DFT-r2SCAN run on α-lead dioxide, S interstitial (S_i) finished: volume that one added S atom takes up = 61.6 Å³, change of the cell's net moment with one S atom added = 0.00 μB
DFT-r2SCAN run on Co13Ir2 [P-1], interstitial S finished: volume that one added S atom takes up = 12.7 Å³, change of the cell's net moment with one S atom added = -1.61 μB